## Zr3PtPdNiSi3 (space group P-62m)
MACE-MPA-0 (machine-learned potential) results
shear modulus (Hill average): 55.59 GPa
Young's modulus (Hill average): 149.6 GPa
elastic constant C11: 231.0 GPa
elastic constant C12: 120.3 GPa
elastic constant C13: 136.0 GPa
elastic constant C33: 207.7 GPa